{"formula": "pristine ruthenium (0001) substrate", "case": "surface Ru atom (bonded to 9 Ru, and to S of the adsorbate; level with the adsorbate-free surface's top heavy atom) beside reacted MeSO3H (split into CH3O2S (on Ru) and OH (on Ru)), 0.99 nm⁻² coverage", "xc": "r2SCAN+rVV10", "remark": "other products may be lower", "shortest bond length Ru-Ru [Å]": 2.62, "longest bond length Ru-Ru [Å]": 2.76, "bond length Ru-S (to the adsorbate) [Å]": 2.26}